With HSE06, we obtain for LaYBi2 [C2/m] a cell volume per atom of 33.9 Å3/atom.

With r2SCAN, we obtain for Be2Sn2P3As [C2] (-2.4% biaxial strain in the (001) plane) a cell volume per atom of 19.8 Å3/atom.